DFT results

1. SrPdF<sub>6</sub>(11-20) surface in R-3m, 7.3 Å thick: HISS calculated band gap 5.58 eV
2. CoRuNi<sub>2</sub>Si<sub>2</sub> in Pmn2<sub>1</sub>: vdW-DF-C09 net moment 0.00 μB/atom
3. GeTe in P3m1, 2D slab, N = 3 layers: optB86b-vdW (remark: doubtful) electron affinity 4.62 eV; vs expt.: GeTe (R3m): electron affinity = 4.2 eV (2e+20 carriers per cm³, from Al-Al2O3-GeTe junction, tunnelling)
4. TiTa<sub>3</sub>Co<sub>8</sub> in P-4m2, point defect Zr<sub>Ta</sub> (next to 12 Co and 4 Ta), substituted fraction x = 1/6: r²SCAN+rVV10 density of states within about 0.4 eV of the Fermi level 1.087 states/eV per atom, spin polarisation near the Fermi level -0.24 %, net spin moment of the cell 21.07 μB, largest spin moment on one atom 1.480 μB